Computed values

Calculations on a (001)-oriented surface of low cristobalite (silica) (6.9 Å slab) with DFT (LDA) yield an electron affinity of 4.65 eV. As measured, SiO2 (phase not stated) has an electron affinity of 0.9 eV. Calculations on a (110)-oriented surface of AlSb (aluminum antimonide) (13.1 Å slab) with DFT-PBE yield an electron affinity of 4.00 eV. Experimentally, the (110) surface of AlSb (F-43m) has an electron affinity of 3.6 eV (single crystal, (110) face, 300 K). Calculations on a neutral Se vacancy in a sheet of In2SeS (36-atom cell) with DFT-PBE (remark: doubtful) yield an electron affinity of 4.92 eV. Calculations on a nanosheet of AlCl3 (aluminum chloride) with DFT-r2SCAN yield an electron affinity of 2.00 eV.